First-principles data

Compound, Symmetry, System, Theory, Remark, Result
Al4TeSeS2, -, 2D slab, DFT (PBEsol), doubtful, conduction band minimum below the vacuum level 4.0 eV
PtSeTe, #156, "neutral Te vacancy (V_Te), 27-atom cell, from the pure elements", SevenNet-0 (machine-learned potential), doubtful: it includes the strain energy of another functional's geometry, E_f 0.3 eV